Simulation summary

| crystal | symmetry | theory | result |
|---|---|---|---|
| monoclinic C4H8Cl2NpO3 | C2/c | r2SCAN+rVV10 | avg. Bader charge (Np) 2.77 e; avg. Bader charge (H) 0.05 e; avg. Bader charge (C) 0.20 e; avg. Bader charge (O) -0.92 e; avg. Bader charge (Cl) -0.61 e |
| La6PtGa2 | P-62m | DFT (r2SCAN) | avg. Bader charge (La) 0.98 e; avg. Bader charge (Pt) -2.31 e; avg. Bader charge (Ga) -1.79 e |
| orthorhombic CsTl4Sb2 | Cmmm | r2SCAN+rVV10 | avg. Bader charge (Cs) 0.69 e; avg. Bader charge (Tl) 0.09 e; avg. Bader charge (Sb) -0.54 e |
| NbW8 | I4/mmm | DFT (r2SCAN) | avg. Bader charge (Nb) 0.81 e; avg. Bader charge (W) -0.10 e |
| orthorhombic NiI2F2 | Cmmm | r2SCAN+U+rVV10 | avg. Bader charge (Ni) 1.12 e; avg. Bader charge (I) 0.15 e; avg. Bader charge (F) -0.71 e |
| Ag2CdGeS4 | I-42m | DFT (r2SCAN) | avg. Bader charge (Ag) 0.44 e; avg. Bader charge (Cd) 0.97 e; avg. Bader charge (Ge) 1.43 e; avg. Bader charge (S) -0.82 e |
| tetragonal BaCaLa2Rh | P4/mmm | DFT (r2SCAN) | avg. Bader charge (Ba) 0.56 e; avg. Bader charge (Ca) 1.18 e; avg. Bader charge (La) 0.38 e; avg. Bader charge (Rh) -2.50 e |
| monoclinic C10H13ClN2O4 | P2_1 | r2SCAN+rVV10 | avg. Bader charge (C) 0.26 e; avg. Bader charge (H) 0.18 e; avg. Bader charge (O) -0.85 e; avg. Bader charge (N) -0.40 e; avg. Bader charge (Cl) -0.77 e |
| tetragonal Cs4HfS4 | I-42m | r2SCAN+rVV10 | avg. Bader charge (Cs) 0.80 e; avg. Bader charge (Hf) 2.06 e; avg. Bader charge (S) -1.31 e |
| monoclinic KGa2VO6 | C2/c | DFT (r2SCAN) | avg. Bader charge (K) 0.87 e; avg. Bader charge (Ga) 2.00 e; avg. Bader charge (V) 2.28 e; avg. Bader charge (O) -1.19 e |
| tetragonal Co3NiRh4 | I4/mmm | DFT (r2SCAN) | avg. Bader charge (Co) 0.40 e; avg. Bader charge (Ni) 0.13 e; avg. Bader charge (Rh) -0.33 e |
| hexagonal V4C2PS | P-6m2 | DFT (r2SCAN) | avg. Bader charge (V) 1.42 e; avg. Bader charge (C) -1.74 e; avg. Bader charge (P) -1.07 e; avg. Bader charge (S) -1.13 e |
| rhombohedral La7TcBr12 | R-3 | r2SCAN+rVV10 | avg. Bader charge (La) 1.58 e; avg. Bader charge (Tc) -2.21 e; avg. Bader charge (Br) -0.74 e |
| orthorhombic La3Cu2Ga9 | Immm | DFT (r2SCAN) | avg. Bader charge (La) 1.38 e; avg. Bader charge (Cu) -0.35 e; avg. Bader charge (Ga) -0.38 e |
| tetragonal Pu5Os3 | I4/mcm | DFT (r2SCAN) | avg. Bader charge (Pu) 0.94 e; avg. Bader charge (Os) -1.56 e |
| orthorhombic ScZr2P | Cmcm | DFT (r2SCAN) | avg. Bader charge (Sc) 1.28 e; avg. Bader charge (Zr) 0.37 e; avg. Bader charge (P) -2.02 e |